## wurtzite Zn0.67Mg0.33O with Si on 4.17% of the cation sites and compensating vacancies on 4.17% of the cation sites, stress-free, one quasi-random Zn28Mg16Si2O48 cell, single domain
r2SCAN results
remark: the same calculation in r2SCAN+rVV10 missed its lab check
piezoelectric constant d33: 15.8 pm/V
piezoelectric constant d31: -6.6 pm/V
piezoelectric constant d15: -10.0 pm/V
piezoelectric constant d33,f of a clamped film (along c): 8.66 pm/V

## reaction N2H4* → 2 NH2* on Mo(321) precovered with 1.2 PhEt per nm², 1.67 nm² cell, PhEt: ethylbenzene
optB88-vdW//rev-vdW-DF2 results
remark: the same calculation in rev-vdW-DF2 missed its lab check on clean surfaces' barriers; the clean surface's cell may differ in width
energy of the transition state less that on the clean surface, both relative to the gas: 0.11 eV

## non-crystalline La2Si2O7, reaction La-O + H2 → La-H + H-O of one molecule with one La-O bond, mean value for 3 representative bonds
rev-vdW-DF2 on r2SCAN+rVV10 geometries results
remark: barely checked against measurements; a learned potential made the glass; probably about 0.2 eV too low, to judge by coupled cluster on molecules; the search is unsure in glasses with a metal; many such bonds gave no path; at some sites the attacked bond doesn't fully break
transition-state energy (relative to the free gas and the empty glass): 2.03 eV

## amorphous In-Ga-Zn oxide (In:Ga:Zn = 10:1:1), In atom (bonded to 6 O at 2.04 to 2.43 Å), defect-free, quenched sample 6
r2SCAN with semicore states results
remark: such values missed their lab check, which had only other elements; a learned potential made the glass
quadrupole coupling C_Q of ¹¹⁵In: -286 MHz